## Ge3Sc2Se3Te3 [R3m]
SCAN+rVV10 results
remark: doubtful: it includes the strain energy of another functional's geometry
formation enthalpy: -0.71 eV/atom

## TaCo [Pmma], cell parameters taken from TaIr
DFT (PBEsol) results
near-Fermi-level density of states (DOS, window half-width ≈ 0.4 eV): 1.153 states/eV per atom

## Ti6RuPd [Pm-3]
HSE12s results
near-Fermi-level density of states (DOS, window half-width ≈ 0.2 eV): 0.906 states/eV per atom

## C18H14O2S2 [P-1]
HSE06+D3 results
calculated band gap E_g: 1.57 eV

## Ti2Sn [P63/mmc]
WC results
remark: doubtful: the average over energy may be far from the value at the Fermi level itself, and can even change the other way
near-Fermi-level density of states (DOS, window half-width ≈ 0.2 eV): 0.609 states/eV per atom

## C3H5N5 [P21/c], at 1 GPa
rVV10 results
lowest zone-center optical phonon frequency (negative if imaginary): 34.09 1/cm

## ZrTi2N [Cmmm]
MS-B86bl results
formation enthalpy: -0.97 eV/atom

## lithium orthoniobate [I-42m]
WC results
remark: doubtful
hole effective mass m_h* harmonically averaged over directions: 2.201 m₀

## MoMnFeAl [F-43m]
HSE06 hybrid DFT results
calculated band gap E_g: 0.00 eV

## BaFeO2H [P4/mmm], two-up, one-down spin sequence
MS-B86bl results
near-Fermi-level density of states (DOS, window half-width ≈ 0.4 eV): 0.309 states/eV per atom
spin polarization near the Fermi level: -12.76 %
largest on-site spin moment: 3.420 Bohr magnetons

## Y2BiSe [Fd-3m], cell parameters taken from Y2BiTe
DFT (PBEsol) results
near-Fermi-level density of states (DOS, window half-width ≈ 0.4 eV): 0.428 states/eV per atom

## MoRh2Co [Cmcm]
PBEsol+DMFT results
maximum PM-phase persistent d-shell moment: 0.382 Bohr magnetons
instantaneous d-shell moment (maximum over sites): 1.784 Bohr magnetons
m*/m_band: 1.415

## La2BiTe [Pmmm]
r2SCAN meta-GGA results
calculated band gap E_g: 0.00 eV

## RuZn7 [Fm-3m]
PET-OMat-S (machine-learned potential) results
longitudinal sound velocity v_l (polycrystalline): 4.396 km/s
aggregate shear-wave velocity V_S: 2.270 km/s
Debye temperature Θ_D from the average sound velocity: 311.0 K

## TlAgMnSnBr6 [R3]
DSH results
photon energy at which the absorption coefficient reaches 10 μm⁻¹: 4.654 eV
R(589 nm): 12.52 %
real refractive index (589 nm): 2.095
extinction coefficient k at 589 nm: 0.000
real refractive index (193 nm): 2.272
extinction coefficient k at 193 nm: 1.055

## gadolinium titanate [C2/m]
CHGNet 0.3.0 (machine-learned potential) results
remark: without LO-TO splitting
highest Γ-point phonon frequency: 797 1/cm